DFT results

| Compound | System | Theory | Remark | log10(k$_{1}$/s⁻¹), forward step, T = 200 °C | log10(k$_{1}$/s⁻¹), forward step, T = 300 °C | log10(k$_{1}$/s⁻¹), forward step, T = 400 °C | log10(k$_{rev}$/s⁻¹) at 300 °C, per site at unit coverages |
|---|---|---|---|---|---|---|---|
| bond scission of adsorbed CCCHO that gives CHCC* and O* on molybdenum (111) | - | harmonic transition-state theory on r2SCAN+rVV10//rev-vdW-DF2 | the same calculation in rev-vdW-DF2 missed its lab check on barriers | 7.7 | 8.7 | 9.4 | -0.6 |
| reaction Me-amd* → CH3NC(CH3)NCH2* + H* on Ru(10-11) | Me-amd: N,N'-dimethylacetamidinate | harmonic transition-state theory on optB88-vdW//rev-vdW-DF2 | the same calculation in rev-vdW-DF2 missed its lab check on barriers | 6.0 | 7.2 | 8.1 | 2.8 |